DFT results

NiSi2 (Fm-3m, cubic), F at a vacancy trap on the Ni sublattice, F next to 2 Si, one Si atom moved from its own site to a site of Ni, including the vacancy's formation, F taken from F2 gas, removed Ni referred to the pure element
functional: r²SCAN+rVV10 on rescaled r²SCAN geometries
remark: not checked against measurements
solution energy E_sol excluding zero-point energy: 1.28 eV
zero-point-corrected dissolution energy (zero-point term from r²SCAN): 1.30 eV

Ta2N (P-31m, trigonal), Br at a vacancy trap on the N sublattice, the lowest of the inequivalent N sites, Br next to 6 Ta and 3 N, including the vacancy's formation, Br taken from Br2 gas, removed N referred to the pure element
functional: DFT (r2SCAN)
remark: not checked against measurements
solution energy E_sol excluding zero-point energy: 8.64 eV
solution energy E_sol including zero-point energy: 8.68 eV

TaN (P-62m, hexagonal), Mo-for-Ta substitution (MoTa), the lowest of the inequivalent sites, rich limits set by the pure elements or spontaneous vacancies, ignoring other compounds
functional: RPBE on r²SCAN geometries
remark: not checked against measurements; may not be converged with the cell's size
solution energy of Mo under Ta-rich conditions, relative to bulk Mo: 1.61 eV
solution energy of Mo under N-rich conditions, relative to bulk Mo: -0.35 eV

NbC (Fm-3m), Sb on Nb's site
functional: RPBE on r²SCAN geometries
remark: not checked against measurements; the ideal crystal is unstable in this method
dissolution energy of Sb with elemental bulk Sb and Nb as reference states: 5.86 eV

interstitially incorporated Rh in amorphous TiO2, charge +1, Fermi level at mid-gap, mean over cells' lowest sites
functional: DD-PBE0 on r²SCAN geometries
remark: not checked against measurements; a learned potential made the glass
solution energy relative to an isolated Rh atom: -4.37 eV

AlV2C (P63/mmc, hexagonal), Zn-for-vanadium substitution (Zn_V)
functional: RPBE on r²SCAN geometries
remark: not checked against measurements
dissolution energy of Zn with elemental bulk Zn and V as reference states: 2.68 eV

RuSi (Pm-3m, cubic), I at a vacancy trap on the Ru sublattice, I next to 8 Si and 6 Ru, including the vacancy's formation, I taken from I2 gas, removed Ru referred to the pure element
functional: r²SCAN+rVV10 on rescaled r²SCAN geometries
remark: not checked against measurements
solution energy E_sol excluding zero-point energy: 9.40 eV
zero-point-corrected dissolution energy (zero-point term from r²SCAN): 9.42 eV

Ti2CN (I41/amd), Os on N's site, an ordered alloy
functional: optB86b-vdW on r²SCAN geometries
remark: not checked against measurements
Os impurity formation energy, referenced to bulk Os and N2: 9.47 eV

interstitially incorporated In in amorphous Ta50C25N25, relaxed from the largest voids, mean over sites
functional: PBEsol on r²SCAN geometries
remark: not checked against measurements; a learned potential made the glass
insertion energy relative to bulk In: 1.99 eV

V2N (P-31m, trigonal), Cd-for-vanadium substitution (Cd_V), rich limits set by the pure elements or spontaneous vacancies, ignoring other compounds
functional: DFT (r2SCAN)
remark: not checked against measurements
solution energy of Cd under V-rich conditions, relative to bulk Cd: 4.38 eV
solution energy of Cd under N-rich conditions, relative to bulk Cd: 2.74 eV

an extra Co atom in amorphous Al3O3N, charge +2, Fermi level at mid-gap, mean over cells' lowest sites
functional: r²SCAN+rVV10 on r²SCAN geometries
remark: not checked against measurements; a learned potential made the glass; the glass settled further in some cells
insertion energy relative to bulk Co: 2.19 eV
solution energy relative to an isolated Co atom: -2.71 eV

one extra Au atom in 7% F fluorosilicate glass (SiOF), charge +1, Fermi level at mid-gap, mean over cells' lowest sites
functional: PBEsol on r²SCAN geometries
remark: not checked against measurements; the glass is a bond-switching model
insertion energy relative to bulk Au: 3.27 eV
solution energy relative to an isolated Au atom: -0.46 eV

Ag (Fm-3m, cubic), Cl interstitial (Cl_i), most stable site, Cl next to 6 Ag, Cl taken from Cl2 gas
functional: r²SCAN+rVV10 on rescaled r²SCAN geometries
remark: not checked against measurements
solution energy E_sol excluding zero-point energy: 2.03 eV
zero-point-corrected dissolution energy (zero-point term from r²SCAN): 2.06 eV

Os (P63/mmc, hexagonal), substitutional Sn (SnOs)
functional: DFT (r2SCAN)
remark: not checked against measurements
heat of solution of Sn from bulk tin: 1.89 eV

Mo2C (Pbcn, orthorhombic), Pd-for-C substitution (PdC)
functional: optB86b-vdW on r²SCAN geometries
remark: not checked against measurements
dissolution energy of Pd with bulk Pd and diamond as reference states: 5.47 eV

Ta5N6 (P63/mcm, hexagonal), Na-for-Ta substitution (NaTa), the lowest of the inequivalent sites
functional: DFT (r2SCAN)
remark: not checked against measurements; the ideal crystal is unstable in this method
dissolution energy of Na with elemental bulk Na and Ta as reference states: -0.21 eV

an extra Co atom in amorphous La2O3, charge +3, Fermi level at mid-gap, mean over cells' lowest sites
functional: r²SCAN+rVV10 on r²SCAN geometries
remark: not checked against measurements; a learned potential made the glass; charge or spin leaves the guest in some cells; an electronic state is unsure; the glass settled further in some cells
insertion energy relative to bulk Co: 1.71 eV
solution energy relative to an isolated Co atom: -3.18 eV

AuAl2 (Fm-3m), Zr on Au's site
functional: PBEsol on r²SCAN geometries
remark: not checked against measurements
dissolution energy of Zr with elemental bulk Zr and Au as reference states: 3.48 eV

MoP (P-6m2, hexagonal), N interstitial (N_i), most stable site, N next to 1 P and 3 Mo, host P displaced off the lattice sites, N taken from NH3 with release of H2
functional: r²SCAN+rVV10 on rescaled r²SCAN geometries
remark: not checked against measurements
solution energy E_sol excluding zero-point energy: 3.44 eV
zero-point-corrected dissolution energy (zero-point term from r²SCAN): 3.05 eV

Pd2Si (P-62m, hexagonal), Ti interstitial (Ti_i)
functional: optB86b-vdW on r²SCAN geometries
remark: not checked against measurements
heat of solution of Ti from bulk titanium: 0.11 eV

Ni2Si (Pnma, orthorhombic), Cd-for-Si substitution (CdSi)
functional: DFT (r2SCAN)
remark: not checked against measurements
dissolution energy of Cd with elemental bulk Cd and Si as reference states: 2.25 eV

AlSc (Pm-3m, cubic), Mg-for-Al substitution (MgAl)
functional: PBEsol on r²SCAN geometries
remark: not checked against measurements
dissolution energy of Mg with elemental bulk Mg and Al as reference states: 0.59 eV

IrO2 (P42/mnm), interstitial Co
functional: optB86b-vdW on r²SCAN geometries
remark: not checked against measurements
heat of solution of Co from bulk cobalt: 2.59 eV

RuO2 (P42/mnm, tetragonal), F at a vacancy trap on the Ru sublattice, F next to 2 Ru and 2 O, host O displaced off the lattice sites, including the vacancy's formation, F taken from F2 gas, removed Ru referred to the pure element
functional: RPBE on rescaled r²SCAN geometries
remark: not checked against measurements; run without spin, though r2SCAN would give the crystal moments
solution energy E_sol excluding zero-point energy: 2.63 eV
zero-point-corrected dissolution energy (zero-point term from r²SCAN): 2.66 eV

Pt (Fm-3m, cubic), He interstitial (He_i), most stable site, He taken from He gas
functional: r²SCAN+rVV10 on rescaled r²SCAN geometries
remark: not checked against measurements; run without spin, though r2SCAN would give the crystal moments
solution energy E_sol excluding zero-point energy: 5.08 eV
zero-point-corrected dissolution energy (zero-point term from r²SCAN): 5.18 eV

amorphous GeSe2 network, one Xe atom, at one cell's lowest site, centred 3.58 Å from the nearest atom of the undisturbed glass, closest contact Xe to Se 3.75 Å
functional: rev-vdW-DF2 on r²SCAN+rVV10 geometries
remark: not checked against measurements; a learned potential made the glass
E_sol (vs. free gas, < 0 if bound): -0.31 eV

WN (Pm-3m, cubic), Ta-for-W substitution (TaW), rich limits set by the pure elements or spontaneous vacancies, ignoring other compounds
functional: optB86b-vdW on r²SCAN geometries
remark: not checked against measurements
solution energy of Ta under W-rich conditions, relative to bulk Ta: -0.98 eV
solution energy of Ta under N-rich conditions, relative to bulk Ta: -2.07 eV

an extra Ge atom in amorphous Ru50Zr50, relaxed from the largest voids, mean over sites
functional: DFT (r2SCAN)
remark: not checked against measurements; a learned potential made the glass
insertion energy relative to bulk Ge: -1.10 eV
solution energy at the saddle point of the lowest-barrier hop, relative to bulk Ge: 0.08 eV

TiB₂ (titanium diboride) (P6/mmm, no. 191), K-on-Ti substitution
functional: DFT (r2SCAN)
remark: not checked against measurements; may not be converged with the cell's size
dissolution energy of K with elemental bulk K and Ti as reference states: 9.57 eV

Ti2N (P42/mnm, tetragonal), P at a vacancy trap on the Ti sublattice, P next to 5 Ti and 1 N, host N displaced off the lattice sites, including the vacancy's formation, P taken from PH3 with release of H2, removed Ti referred to the pure element
functional: RPBE on rescaled r²SCAN geometries
remark: not checked against measurements
solution energy E_sol excluding zero-point energy: 3.04 eV
zero-point-corrected dissolution energy (zero-point term from r²SCAN): 2.87 eV

TiN (Fm-3m, cubic), In-for-N substitution (InN), rich limits set by the pure elements or spontaneous vacancies, ignoring other compounds
functional: DFT (r2SCAN)
remark: not checked against measurements
solution energy of In under Ti-rich conditions, relative to bulk In: 8.69 eV
solution energy of In under N-rich conditions, relative to bulk In: 10.90 eV

NbSi2 (P6222, hexagonal), Cd-for-Nb substitution (CdNb), rich limits set by the pure elements or spontaneous vacancies, ignoring other compounds
functional: RPBE on r²SCAN geometries
remark: not checked against measurements
solution energy of Cd under Nb-rich conditions, relative to bulk Cd: 4.33 eV
solution energy of Cd under Si-rich conditions, relative to bulk Cd: 2.75 eV